| Formula | Symmetry | System | Method | Remark | Result | experimental value |
|---|---|---|---|---|---|---|
| Sr2PdCd | P4/mmm | - | DFT-HSE06 | - | density of states within about 0.2 eV of the Fermi energy 0.420 states/eV per atom | - |
| La2Al2Pb3Ge | P3m1 | +1.6% uniaxial strain along [11-20] | DFT-r2SCAN | - | density of states within about 0.2 eV of the Fermi energy 0.499 states/eV per atom | - |
| Al₈Ag₂Ni₃Rh₃ | P4/mmm | on the lattice of Rh3Ni3Cu2Al8 | WC | - | density of states within about 0.4 eV of the Fermi energy 0.393 states/eV per atom | - |
| GaAlSe₂ | Cm | - | rVV10 | - | calculated smallest direct gap 0.866 eV | - |
| ZrAg₂MgSe₄ | I4̄ | - | DFT-PBEsol | - | bulk modulus B0 53 GPa | - |
| Fe₂Sr₂NaN₃ | C2/c | -1.5% uniaxial strain along [100] | DFT-PBEsol | doubtful: the gap is so narrow that the bands may be inverted | orientationally averaged effective hole mass (harmonic average) 0.862 m₀ | - |
| In₂Au₅ | Cccm | - | DFT-r2SCAN | - | volume per atom 19 Å^3/atom | - |
| CaS₂O₇ (calcium pyrosulfate) | P1̄ | - | DFT-PBEsol | - | volume per atom 17 Å^3/atom | - |
| GaInCd₂Pt₄ | P4/mmm | - | PET-MAD-S 1.6 (machine-learned potential) | - | single-crystal elastic constant C44 53.11 GPa; Hill-averaged Poisson ratio 0.373; polycrystalline longitudinal sound velocity 3.645 km s⁻¹; transverse acoustic velocity vT in polycrystalline form 1.640 km s⁻¹; elastic Debye temperature θD 215.7 K | - |
| TaS₂ (tantalum disulfide) | R3̄m | at 4 GPa | HSE06+D3(BJ) | - | calculated bandgap 0.0 eV | - |
| ZnPdCoCa₂ | Imm2 | - | optPBE-vdW | - | total magnetic moment per atom 0.0 μ_B/atom | - |
| hcp Ar | P63/mmc | at 4 GPa | r²SCAN+D3(BJ) | - | calculated bandgap 10.2 eV | Ar (fcc, Fm-3m) at ambient pressure: band gap = 14.2 eV |